## hexagonal Sc2O2S (scandium oxysulfide) [P6_3/mmc, no. 194], Vac_{O} defect
the study of a defect in DD-RSH-CAM (on r2SCAN's structures) results
anion vacancy donor level below the conduction band minimum (DD-RSH-CAM): 1.27 eV
deepest defect level from the nearest band edge (DD-RSH-CAM): 1.86 eV

## trigonal Na2SrO2 [P-3m1, no. 164], Vac_{O} defect
the study of a defect in DD-RSH-CAM (on r2SCAN's structures) results
anion vacancy donor level below the conduction band minimum (DD-RSH-CAM): 1.72 eV
deepest defect level from the nearest band edge (DD-RSH-CAM): 2.95 eV